Calculations on SnGaZnSb3 in Imm2, no. 44 with hybrid DFT (HSE06) yield a theoretical least direct gap of 0.32 eV and a theoretical band gap with spin-orbit coupling of 0.12 eV.

With hybrid DFT (HSE06), we obtain for W3Te2Se4 in P3m1 a theoretical least direct gap of 1.05 eV.

Experimentally, Sn3O4 (phase not stated) has an optical gap of 2.73 eV (microwave-hydrothermal flower-like microspheres). Calculations on Sn3O4 in Pca21, no. 29 with hybrid DFT (HSE06) yield a theoretical least direct gap of 1.79 eV and a theoretical band gap with spin-orbit coupling of 1.60 eV.

Calculations on Zn3Rh2GeO8 in C2/m with hybrid DFT (HSE06) yield a theoretical least direct gap of 2.79 eV and a theoretical band gap with spin-orbit coupling of 2.81 eV.